DFT results

* Li6TlSn8Br24 (P-1): HSEsol net magnetization 0.00 μB per atom
* SrSnO2 (Pmmn): r2SCAN+rVV10 cell volume per atom 20.5 Å^3/atom
* lanthanum dititanate pyrochlore: DFT (r2SCAN) net magnetization 0.00 μB per atom
* ThSb3N (P2_1/m): r2SCAN+rVV10 incompressibility 68 GPa